Simulation summary

We ran r²SCAN+rVV10 on the Mo2N(001)/Ag2SeO4(001) interface (remark: this method failed a lab check: work of separation) and found that its work of separation is 2.24 J/m².

When I-42m Cu2ZnGeSe4(101) on I222 Ag2BaSnSe4(001) is calculated with r²SCAN+rVV10, the work of separation is 0.57 J/m², the shortest distance across is 2.33 Å and the interface dipole is 0.17 eV.

When the NdScO3(100)/La2Si2O7(011) interface is calculated with r²SCAN+rVV10, the work of separation is 1.19 J/m², the shortest distance across is 2.08 Å and the interface dipole is 2.29 eV.

When the CdCl2(0001)/rhombohedral GeTe(11-20) interface is calculated with r²SCAN+rVV10, the work of separation is 0.20 J/m², the shortest distance across is 3.55 Å and the interface dipole is -0.08 eV.

When the Ta5N6(10-10)/Nb2Se3(10-1) interface is calculated with r²SCAN+rVV10, the work of separation is 1.90 J/m², the shortest distance across is 2.53 Å and the contact potential is -0.84 eV.

When the Mg2Si(111)/ZnSe(110) interface is calculated with r²SCAN+rVV10, the work of separation is 0.66 J/m², the shortest distance across is 2.52 Å and the interface dipole is -1.54 eV.

We ran r²SCAN+rVV10 on Pnma YCuS2(101) on P4/nmm TmOI(001) and found that its work of separation is 0.25 J/m², its shortest distance across is 3.18 Å and its interface dipole is 0.49 eV.

We ran r²SCAN+rVV10 on Fm-3m Pd(110) on Fd-3m La2Hf2O7(110) (remark: this method failed a lab check: work of separation) and found that its work of separation is 1.14 J/m².

We ran r²SCAN+rVV10 on the PtCoO2(0001)/PdTe2(0001) interface and found that its work of separation is 3.40 J/m², its shortest distance across is 2.52 Å and its contact potential is 0.79 eV.

We ran r²SCAN+rVV10 on the FePt(100)/In4Te3(010) interface (remark: this method failed a lab check: work of separation) and found that its work of separation is 2.11 J/m².

We ran r²SCAN+rVV10 on the Mo2B(001)/ZnAs2(100) interface (remark: this method failed a lab check: work of separation) and found that its work of separation is 2.52 J/m².

We ran r²SCAN+rVV10 on the hexagonal YSi2(11-20)/InN(10-10) interface (remark: this method failed a lab check: work of separation) and found that its work of separation is 1.70 J/m².